Computed values

formula & symmetry & theory & result \\
\hline
V$_{2}$PdPt$_{5}$ & Pbam & r2SCAN meta-GGA & resistivity times mean free path along worst axis 12.5 ×10⁻¹⁶ Ω m²; spin polarisation of current 36 % \\
Ca$_{2}$Pd$_{2}$Si & C2/c & r2SCAN meta-GGA & resistivity times mean free path along worst axis 42.1 ×10⁻¹⁶ Ω m² \\